First-principles data

r2SCAN+rVV10 predicts that Rb2CaMn4P4 (space group I4/mmm) has a ρ of 3.96 g/cm³, a decomposition energy ΔEd (compound minus competing phases) of 53 meV atom⁻¹ and a cohesive energy of 3.66 eV per atom.
Experiment gives MgFe2O4 (Fd-3m) a density of 4.52 g/cm³ (cubic). r2SCAN+U predicts that spinel magnesium ferrite has a ρ of 4.38 g/cm³.
DFT (r2SCAN) gives AlFeIr₂ (space group Fm3̄m) a ρ of 14.34 g/cm³, a cohesive energy of 6.24 eV per atom and a DOS at EF of 0.50 per eV per atom.
DFT (r2SCAN) predicts that Pt₄Si (space group P4/nmm) has a heat of formation of -0.48 eV per atom.
r2SCAN+rVV10 predicts that AlSnAsO4 (space group Pbam) has a ρ of 5.18 g/cm³, a decomposition energy ΔEd (compound minus competing phases) of 105 meV atom⁻¹ and a cohesive energy of 5.19 eV per atom.
DFT (r2SCAN) predicts that WVN₃ (space group Cmcm) has a ρ of 8.95 g/cm³, a decomposition energy ΔEd (compound minus competing phases) of 141 meV atom⁻¹, a cohesive energy of 6.08 eV per atom and a DOS at EF of 0.24 per eV per atom.
DFT (r2SCAN) predicts that Mn₄MgGe₃ (space group Pnma) has a maximum magnetic moment on an individual atom of 3.64 μ_B, a saturation magnetization of 0.66 T, a magnitude of the spin polarization at the Fermi level of 16 % and an energy gain of the FM state over the most stable alternative spin configuration of -32 meV per magnetic atom.
an optimally tuned hybrid (PBE-based) predicts that baria (space group F4̄3m) has a tuned SR EXX fraction of 22.4 % and a second central moment of the Wannier function used in the tuning procedure of 2.12 Å².